Calculated properties

With r2SCAN+rVV10, we obtain for W2ZrMoS8 [P3m1] (on the lattice of W2TiMoS8) a mean distance to the nearest neighbour of 2.432 Å and a mean distance from the Zr site to its 6 nearest neighbours of 2.492 Å. With DFT (r2SCAN), we obtain for Ba5SrS2Se4 [C2/m] a static dielectric constant of 13.0. Calculations on NbBTe [R-3m] with r2SCAN+D3(BJ)-ATM yield a formation energy of -0.63 eV per atom. With r2SCAN+SOC, we obtain for Be2Zn4Se2Te3S [Cm] a calculated band gap of 1.48 eV. Calculations on KRbLaYTe4 [P2/m] with r2SCAN+rVV10 yield a volume of 37.9 Å³ per atom. With hybrid DFT (HSE06), we obtain for Gd3ScO [Pm-3m] (under an applied pressure of 4.5 GPa) (remark: not the ground state) a calculated band gap of 0.00 eV. Calculations on Mn5Hg3S8 [P3m1] with DFT (PBEsol) (remark: not the ground state) yield a net magnetic moment of 1.55 μB per atom. Calculations on Pd3Hf [Pm-3m] with HSE12s yield a calculated band gap of 0.00 eV. Calculations on ScTaO4 [P2_1/c] with hybrid DFT (HSE06) yield a formation energy of -3.32 eV per atom. Calculations on Y2Ir2Cu [Immm] with MACE-MPA-0 (machine-learned potential) yield a shear modulus (Hill average) of 39.62 GPa, a Young's modulus (Hill average) of 106.3 GPa, a Poisson's ratio (Hill average) of 0.342, a longitudinal speed of sound in a polycrystal of 3.979 km/s, a transverse speed of sound in a polycrystal of 1.949 km/s and an elastic Debye temperature of 240.4 K. With DFT (r2SCAN), we obtain for CaSr3Zn2 [P4mm] a density of 3.387 g/cm³, a mean distance to the nearest neighbour of 3.295 Å, a lattice constant a of 3.892 Å, a lattice constant c of 14.04 Å and a mean distance from the Ca site to its 9 nearest neighbours of 3.551 Å. Calculations on Mg3ZnY2Si4 [Fmmm] with DFT (r2SCAN) yield a density of states within about 0.4 eV of the Fermi level of 0.292 states/eV per atom and a highest zone-centre vibration of the computed cell of 480.4 cm⁻¹.